{"compound": "a-InGaO (In:Ga = 3:1)", "system": "In atom (bonded to 5 O at 2.04 to 2.19 Å), no defects, quench #5", "method": "HSE06 on r2SCAN geometries", "remark": "such values missed their lab check, which had only other elements; a learned potential made the glass; the sign means little, as η is near 1", "C_Q(¹¹⁵In) [MHz]": 192}
{"compound": "a-InZnO (In:Zn = 1:5)", "system": "In atom (bonded to 6 O; to 5 O without the defect; 3.82 Å from the defect) at an O vacancy holding one H (charge +1; as H on metal; the missing O was bonded to 1 In and 3 Zn; nearest metals In at 2.0 Å, Zn at 2.1 Å, Zn at 2.3 Å, Zn at 3.1 Å and Zn at 3.2 Å)", "method": "HSE06 on r2SCAN geometries", "remark": "such values missed their lab check, which had only other elements; a learned potential made the glass", "C_Q(¹¹⁵In) [MHz]": -148}
{"compound": "low-density amorphous structure of InGaZnO4 at 5.24 grams per cubic centimetre", "system": "In atom (bonded to 5 O; 3.96 Å from the defect) at an O vacancy holding two H (charge 0; as two H on metals; the missing O was bonded to 1 In, 1 Ga and 1 Zn; nearest metals Ga at 1.7 Å, Zn at 2.0 Å, In at 2.6 Å, Zn at 3.0 Å and In at 3.6 Å)", "method": "LAK on r2SCAN geometries", "remark": "such values missed their lab check, which had only other elements; a learned potential made the glass; includes a lasting rearrangement of the glass", "C_Q(¹¹⁵In) [MHz]": 246}
{"compound": "amorphous indium gallium zinc oxide with an atomic ratio of In:Ga:Zn = 1:3:2", "system": "In atom (bonded to 6 O at 2.13 to 2.25 Å), no defects, quench #6", "method": "DFT (r2SCAN)", "remark": "such values missed their lab check, which had only other elements; a learned potential made the glass", "C_Q(¹¹⁵In) [MHz]": 151, "η (EFG)": 0.48}